First-principles data

r2SCAN gives Mg2NiPt (space group I4/mmm, No. 139) an average volume of magnesium atoms by Bader partitioning of 5.2 Å^3, an average volume of nickel atoms by Bader partitioning of 18.3 Å^3 and an average volume of platinum atoms by Bader partitioning of 29.8 Å^3.